Simulation summary

[r²SCAN ΔSCF on r²SCAN+rVV10 geometries] CH3-functionalized a-SiO2 with 4.1 Si-CH3 sites per nm², Al atom (bonded to 2 C and Cl, and to O of the surface) of intact adsorbed AlMe2Cl, coverage 0.69 per nm² (remark: not checked against measurements; one small patch, and a learned potential made the glass): Al 2p3/2 core-level shift with respect to Al bound to 2 C and Cl in gaseous dimethylaluminum chloride = -2.21 eV, initial-state part of the Al 2p3/2 shift (relative to Al bonded to 2 C and Cl in gaseous AlMe2Cl) = -1.35 eV, final-state (screening) part of the Al 2p3/2 shift (relative to Al bonded to 2 C and Cl in gaseous AlMe2Cl) = -0.86 eV
[LAK on r²SCAN geometries] low-density non-crystalline InGaZnO4 (mass density 4.75 g/cm³), O atom (bonded to 2 Ga and 1 Zn; 3.15 Å from the defect) at interstitial H (charge +1; as a hydroxyl; nearest metals Ga at 2.4 Å, In at 2.7 Å, Ga at 3.3 Å, Zn at 3.5 Å and Ga at 3.7 Å) (remark: such values missed their lab check; a learned potential made the glass): ¹⁷O quadrupolar coupling constant C_Q = 4.40 MHz
[harmonic transition-state theory on r²SCAN+rVV10//rev-vdW-DF2] reaction Mo(PhEt)* → Mo(cyclo[C(CHCH3)CHCHCHCHCH])* + H* on Mo(110), PhEt: ethylbenzene (remark: the same calculation in rev-vdW-DF2 missed its lab check on barriers): log10 k_f(200 °C) in s⁻¹ = 9.6, log10 k_f(300 °C) in s⁻¹ = 10.1, log10 k_f(400 °C) in s⁻¹ = 10.5, log10 of the backward rate constant in site⁻¹ s⁻¹ at 300 °C and unit coverages = 3.7
[r²SCAN on r²SCAN+rVV10 geometries] polar o-phase (Pca21) HfO2 (001) film with 6 layers of metal ions and vacuum on both sides, polar axis c, at +3% biaxial strain, with 1 × (OH⁻ added on the positive face and H⁺ added on the negative face) per 28 Å² cell (remark: not checked against measurements; rough, as the bare film leaves this phase): adsorption energy ΔE_ads of H2O on the bare slab, normalized per pair of surface charges added (negative if stabilizing) = -0.612 eV
[DFT (r2SCAN)] CNb (1 1 0) (space group Fm-3m, No. 225), 15.8 Å slab, relaxed in the 1×1 cell, cut between atomic planes 1.58 Å apart, with Nb and C outermost on both sides, for the outermost C atom (remark: may depend on the slab's thickness; r2SCAN probably overstates the clean faces' magnetism): outward displacement from the ideal bulk position = -0.01 Å, in-plane displacement from the bulk position = 0.00 Å, partial charge from Bader analysis = -1.56 e, d_min(C-Nb) = 2.16 Å
[r²SCAN+rVV10//rev-vdW-DF2] surface reaction CH2CHCHC(ads) + O(ads) → CHCHCHC(ads) + OH(ads) on Ru(10-11) (remark: not checked against measurements): ΔE of reaction with adsorbates at infinite separation = 0.10 eV
[DFT (r2SCAN)] β-N4Si3 (space group P63/m, No. 176), bismuth substitutional on silicon (BiSi), in its lowest form at each charge (remark: not checked against measurements): (1+/1-) charge transition level above the VBM = 1.27 eV, dε(+1/-1)/dP, referenced to the VBM = -9 meV/GPa, shift per unit pressure of the (+1/-1) trap depth measured from the conduction band edge, E_C − E_T = 23 meV/GPa
[ωB97M-V/SMD//B3LYP-D4] aqueous reaction in which the HO2⁻ anion oxidizes the germanium–silicon bond of the SiGe model cluster Ge(SiH3)(OH)2-SiH3, 4 further explicit waters, etchant at 1 mol/L, multistep oxidation (remark: this method missed its lab check; the change with temperature is unreliable; ωB97M-V's barriers for Ge and SiGe are far above those from measured etch rates): free energy of activation ΔG_act (80 °C, max. rise from reactants or any prior minimum) = 26.8 kJ mol⁻¹, log10 of the Eyring rate constant per bond (s⁻¹) at 80 °C and 1 M etchant = 8.9
[CCSD(T)//ωB97X-D3(BJ)] reaction Sn(NH2)3(g) + e⁻ → Sn(NH2)2(g) + NH2⁺(g) + 2e⁻ (remark: not checked against measurements): thermodynamic threshold (T = 0 K) = 12.33 eV
[r²SCAN on r²SCAN+rVV10 geometries] hydroxylated (0001) surface of α-Al2O3 with a bridging OH density of 15.3 nm⁻², C atom (in C8H8O2Ru; bonded to H, 2 C and Ru; C-C 1.41 to 1.45 Å, C-Ru 2.19 Å; one of 2 alike) of the adsorbed product of the step Ru(chd)(CO)3 → Ru(chd)(CO)2* + CO (chd = 1,3-cyclohexadiene), coverage 0.73 per nm² (remark: the product may have lower forms): Bader atomic charge q(C) in the electronic ground state = -0.18 e, Bader charge of C with the core hole (hole charge included) = -1.23 e, change in adsorbate Bader electron population from the ground state to the core-hole state (overestimates electron transfer) = 0.12, spread of the C 1s initial-state shifts across like atoms (highest minus lowest) = 0.06 eV
[r²SCAN+rVV10//rev-vdW-DF2] transfer of one hydrogen atom from adsorbed MoO(NH2)(OH) to the Mo/N-terminated β-Mo2N(001) surface to leave adsorbed MoO(NH)(OH) (remark: this method puts whole depositions too far uphill): ΔE of reaction with adsorbates at infinite separation = 0.19 eV